Simulation summary

Within HSE, a complex of Mg substituting for Hf and W substituting for Hf in baddeleyite-type HfO2 (charge +1, spin 1/2, about C1 symmetry, nucleus: W with 7 O at 1.80 to 2.24 Å, part of the defect, 3.7 Å from the atom with the most spin) (remark: transition-metal guests' couplings missed their lab check; this charge is never the stable one; the PAW potential made test molecules' isotropic parts too large; the isotropic part lacks core polarization; in a test radical the isotropic part was over 25% off the all-electron value) is found to have a smallest-magnitude principal value of A(¹⁸³W) of -0.10 MHz, an intermediate-magnitude principal value of A(¹⁸³W) of -0.17 MHz and a largest-magnitude ¹⁸³W HFC principal component of -0.22 MHz.